Simulation summary

r2SCAN with HSE06's shift predicts that a-HfLaON (27.1 at.% Hf, 8.1 at.% La, 61.5 at.% O and 3.2 at.% N) (remark: a learned potential made the glass) has a calculated Tauc gap of 4.60 eV and a refractive index at 633 nm of 2.106.